Computed values

r2SCAN+rVV10 predicts that (dimethylamino)trimethylsilane adsorbed on α-cristobalite SiO2(101) with 4.9 NH2 per nm² (1.63 nm² cell) (remark: the slab has a lower form; the surface is metastable, as it has a lower form) has a shortest N–H distance between the molecule and the surface (N in the molecule, H in the surface) of 2.05 Å and a net Bader charge of the adsorbed molecule of 0.02 e.